DFT results

S on N's site in BN (space group F-43m) (charge +1) was studied in DFT (r2SCAN) (remark: such values missed their lab check, which had only other elements), where its B 1s binding-energy shift from the defect-free crystal in the initial-state approximation (average of 4 atoms 1.8 Å from the defect center) equals 0.74 eV.